Q: What does HSE06 ΔSCF on r2SCAN+rVV10 geometries give for a C atom (in C10H25HfN2O; bonded to 3 H and N; C-N 1.44 Å) of the adsorbed product of the step O-Hf(NEtMe)3* + tBuOH → O-Hf(NEtMe)2(OtBu)* + HNEtMe (earlier: Hf(NEtMe)4 binds at O-H and loses NEtMe as HNEtMe) on (101)-oriented α-cristobalite SiO$_{2}$ with a single-silanol surface concentration of 4.9 × 10¹⁴ cm⁻² (coverage 0.61 per nm²) (remark: its lab check passed, but had no case like this; the product may have lower forms)?
A: The C 1s binding energy (referenced to the vacuum level of the adsorbate-free surface, calibrated to one measured line) is 290.64 eV.

Q: What does HSE06 ΔSCF on r2SCAN+rVV10 geometries give for a C atom (in C3H9Si; bonded to 3 H and Si; one of 3 alike) of the adsorbed product of the step O-H* + SiMe3(NMe2) → O-SiMe3* + HNMe2 on hydroxylated monoclinic HfO$_{2}$(001) surface (7.6 bridging OH/nm²) (coverage 0.95 per nm²) (remark: its lab check passed, but had no case like this; the product may have lower forms)?
A: The C 1s binding energy (referenced to the vacuum level of the adsorbate-free surface, calibrated to one measured line) is 289.03 eV.

Q: What does HSE06 ΔSCF on r2SCAN+rVV10 geometries give for a C atom (in C5H5N; bonded to H and 2 C; one of 3 alike) of reacted pyridine (inserted into a surface Si-Si bond) on dimerized Si(100) (2×1) with a monolayer of F, one on each dimer atom (coverage 0.85 per nm²) (remark: other products may be lower)?
A: The C 1s binding energy (referenced to the vacuum level of the adsorbate-free surface, calibrated to one measured line) is 290.21 eV.

Q: What does PBEsol ΔSCF on r2SCAN+rVV10 geometries give for a C atom (in C8H13Pt; bonded to H and 2 C, and to 3 Mo of the surface; one of 2 alike) of the adsorbed product of the step Pt(MeCp)Me3 → Pt(MeCp)Me2* + Me* on uncovered (110) face of molybdenum (coverage 0.89 per nm²) (remark: its lab check passed, but had no case like this; the product may have lower forms)?
A: The binding energy E$_{b}$ of the carbon 1s level with respect to the Fermi energy after calibration to one experimental line is 284.51 eV.

Q: What does RPBE ΔSCF on r2SCAN+rVV10 geometries give for a C atom (bonded to 3 H and Si; C-Si 1.89 Å) of intact adsorbed SiHMe3 on uncovered (0001) face of ruthenium (coverage 0.99 per nm²) (remark: its lab check passed, but had no case like this; at best metastable, as a reacted form is lower)?
A: The binding energy E$_{b}$ of the carbon 1s level with respect to the Fermi energy after calibration to one experimental line is 283.52 eV.

Q: What does RPBE ΔSCF on r2SCAN+rVV10 geometries give for a C atom (bonded to 2 H, C and S) of intact adsorbed BuSH on p(2×2)-O/Ir(111) (0.25 ML, fcc hollow) (coverage 0.98 per nm²) (remark: its lab check passed, but had no case like this)?
A: The binding energy E$_{b}$ of the carbon 1s level with respect to the Fermi energy after calibration to one experimental line is 284.72 eV.